| Crystal | Symmetry | System | measured | Theory | Remark | IP [eV] |
|---|---|---|---|---|---|---|
| Zn2PI | No. 160 | ultrathin sheet, number of layers: 1 | - | HSE06@PBE | doubtful | 5.06 |
| moganite (silicon(IV) oxide) | - | (001) surface, 13.7 Å thick layer | SiO2 (amorphous): ionisation energy 9.4 eV | WC | - | 6.76 |
| Al2CO | P-6m2 | (11-20) surface, 8.6 Å film | - | PBEsol | - | 5.18 |
| wurtzite InN | P63mc | (11-20) surface, 3.6 Å film | - | PBE | - | 5.46 |